{"formula": "Ag", "sg": "Fm-3m", "case": "-1.5% biaxial strain in the (111) plane", "xc": "LDA", "remark": "doubtful: the k-mesh, or the interpolation on it, may be too coarse", "total energy per atom referenced to zero strain [meV/atom]": 5.796, "average in-plane stress (tensile positive) [GPa]": -3.998}
{"formula": "CsLaSn2O6", "sg": "P4/mmm", "case": "-1.5% uniaxial strain along [001]", "xc": "PBEsol", "total energy per atom referenced to zero strain [meV/atom]": 2.738, "axial stress under uniaxial loading (tensile positive) [GPa]": -4.076}
{"formula": "tetragonal BFe2Ni", "sg": "I-4", "case": "+4.5% uniaxial strain along [100], other dimensions held", "xc": "PET-OMat-S (machine-learned potential)", "total energy per atom referenced to zero strain [meV/atom]": 14.73, "axial stress under uniaxial loading (tensile positive) [GPa]": 10.61}
{"formula": "orthorhombic MoO3", "sg": "Cmcm", "case": "+1% uniaxial strain along [010], other dimensions held", "xc": "BEEF-vdW", "remark": "doubtful: it relaxed to a cell whose proportions differ from the given one's by over 8%", "total energy per atom referenced to zero strain [meV/atom]": -0.086, "axial stress under uniaxial loading (tensile positive) [GPa]": 0.203}
{"formula": "tetragonal OPb", "case": "-1% uniaxial strain along [110]", "xc": "r2SCAN+rVV10", "total energy per atom referenced to zero strain [meV/atom]": 0.769, "axial stress under uniaxial loading (tensile positive) [GPa]": -1.255}
{"formula": "gray As", "sg": "R-3m", "case": "+2.4% biaxial strain in the (0001) plane, other dimensions held", "xc": "r2SCAN+D3(BJ)", "total energy per atom referenced to zero strain [meV/atom]": 13.92, "average in-plane stress (tensile positive) [GPa]": 4.149}
{"formula": "monoclinic Pb7Se4SnTe4", "sg": "Pm", "case": "-2.4% biaxial strain in the (010) plane, other dimensions held", "xc": "rev-vdW-DF2", "total energy per atom referenced to zero strain [meV/atom]": 12.99, "average in-plane stress (tensile positive) [GPa]": -2.888}
{"formula": "triclinic Nb3O10V", "sg": "P1", "case": "+1.6% biaxial strain in the (001) plane", "xc": "r²SCAN", "total energy per atom referenced to zero strain [meV/atom]": 3.513, "average in-plane stress (tensile positive) [GPa]": 3.307}
{"formula": "tetragonal Co2InMnN", "sg": "P4/mmm", "case": "+1.6% uniaxial strain along [001], other dimensions held", "xc": "PBEsol", "total energy per atom referenced to zero strain [meV/atom]": 1.395, "axial stress under uniaxial loading (tensile positive) [GPa]": 3.478}
{"formula": "B2 FeSi", "case": "+0.5% biaxial strain in the (111) plane", "xc": "LDA", "total energy per atom referenced to zero strain [meV/atom]": 0.443, "average in-plane stress (tensile positive) [GPa]": 2.122}
{"formula": "trigonal GaIn3N3Sb", "sg": "P3m1", "case": "+1% uniaxial strain along [0001]", "xc": "GFN1-xTB (tight binding)", "remark": "doubtful: this method may have relaxed the cell to another structure than the given one", "total energy per atom referenced to zero strain [meV/atom]": 0.876, "axial stress under uniaxial loading (tensile positive) [GPa]": 1.506}
{"formula": "tetragonal SeZn", "sg": "P42/mnm", "case": "+1.5% biaxial strain in the (100) plane, other dimensions held", "xc": "MACE-MPA-0 (machine-learned potential)", "total energy per atom referenced to zero strain [meV/atom]": 4.079, "average in-plane stress (tensile positive) [GPa]": 1.699}
{"formula": "Ti3Re8Al", "sg": "P3m1", "case": "+3% biaxial strain in the (0001) plane", "xc": "r²SCAN", "total energy per atom referenced to zero strain [meV/atom]": 34.49, "average in-plane stress (tensile positive) [GPa]": 11.33}
{"formula": "murdochite-type Mg6MnO8", "case": "+1% uniaxial strain along [001]", "xc": "PET-OMat-S (machine-learned potential)", "total energy per atom referenced to zero strain [meV/atom]": 0.622, "axial stress under uniaxial loading (tensile positive) [GPa]": 1.937}
{"formula": "open-framework Si (Si24)", "sg": "Cmcm", "case": "+2.25% shear strain between [010] and [100]", "xc": "LAK", "total energy per atom referenced to zero strain [meV/atom]": 2.011, "τ_shear [GPa]": 1.312}
{"formula": "orthorhombic BCr2", "sg": "Fddd", "case": "+2.4% biaxial strain in the (001) plane", "xc": "SevenNet-l3i5 (machine-learned potential)", "total energy per atom referenced to zero strain [meV/atom]": 17.31, "average in-plane stress (tensile positive) [GPa]": 11.79}
{"formula": "tetragonal Co3Ni4", "sg": "I4/mmm", "case": "+2.4% uniaxial strain along [001]", "xc": "PET-OMat-S (machine-learned potential)", "total energy per atom referenced to zero strain [meV/atom]": 3.254, "axial stress under uniaxial loading (tensile positive) [GPa]": 4.078}
{"formula": "C16H10HgN4S4", "sg": "C2", "case": "-1.6% biaxial strain in the (001) plane", "xc": "PET-OMAD-S+D3(BJ) (machine-learned potential)", "total energy per atom referenced to zero strain [meV/atom]": 0.472, "average in-plane stress (tensile positive) [GPa]": -0.446}
{"formula": "trigonal CoCu2Pt2", "sg": "P-3m1", "case": "+2.4% uniaxial strain along [0001]", "xc": "PET-OMat-S (machine-learned potential)", "total energy per atom referenced to zero strain [meV/atom]": 5.732, "axial stress under uniaxial loading (tensile positive) [GPa]": 5.611}
{"formula": "monoclinic CuGaSTe", "sg": "Cc", "case": "+2% biaxial strain in the (001) plane, other dimensions held", "xc": "PET-MAD-S 1.6 (machine-learned potential)", "total energy per atom referenced to zero strain [meV/atom]": 7.479, "average in-plane stress (tensile positive) [GPa]": 2.524}
{"formula": "In", "sg": "I4/mmm", "case": "+3% uniaxial strain along [001], other dimensions held", "xc": "TM", "remark": "doubtful: the k-mesh, or the interpolation on it, may be too coarse", "total energy per atom referenced to zero strain [meV/atom]": 5.467, "axial stress under uniaxial loading (tensile positive) [GPa]": 1.952}
{"formula": "monoclinic CrRh2Te4", "sg": "C2/m", "case": "-3% biaxial strain in the (100) plane", "xc": "SevenNet-0 (machine-learned potential)", "total energy per atom referenced to zero strain [meV/atom]": 9.648, "average in-plane stress (tensile positive) [GPa]": -2.053}
{"formula": "rhombohedral Ag2Cl6Sn", "sg": "R-3", "case": "-3% biaxial strain in the (0001) plane", "xc": "rev-vdW-DF2", "total energy per atom referenced to zero strain [meV/atom]": 9.087, "average in-plane stress (tensile positive) [GPa]": -1.926}
{"formula": "monoclinic GeSiTi", "sg": "P2/c", "case": "-1.5% biaxial strain in the (010) plane", "xc": "PET-OMAD-S (machine-learned potential)", "total energy per atom referenced to zero strain [meV/atom]": 5.648, "average in-plane stress (tensile positive) [GPa]": -4.261}